Calculated properties

[DFT (PBEsol)] Na6OPo2 [P-3m1]: bulk modulus = 24 GPa
[DFT (PBEsol)] Sn3Ni4Cu2Sb3 [R32]: bulk modulus = 118 GPa
[SevenNet-0 (machine-learned potential)] Ir3Ge [I4/mcm]: bulk modulus = 281 GPa
[PET-MAD-S 1.6 (machine-learned potential)] AgCu2Au3 [C2/m]: bulk modulus = 121 GPa
[DFT (PBEsol)] PdRuSc2 [P4/mmm]: bulk modulus = 142 GPa
[DFT (PBEsol)] HfNb2Mo3 [Amm2]: bulk modulus = 204 GPa
[DFT (PBEsol)] Co5Ti [Cmmm]: bulk modulus = 222 GPa
[PET-OMAD-S (machine-learned potential)] ordered ZnS0.2Te0.8 [I-4m2]: bulk modulus = 53 GPa
[DFT (PBEsol)] Pb3ZnMg2Se3Te3 [P31m]: bulk modulus = 39 GPa
[DFT (PBEsol)] ZnCu2I3Cl [Cm]: bulk modulus = 29 GPa
[PET-OMat-S (machine-learned potential)] half-Heusler BiRhTi: bulk modulus = 117 GPa
[DFT (PBEsol)] K2RbNaOI2 [I4mm]: bulk modulus = 15 GPa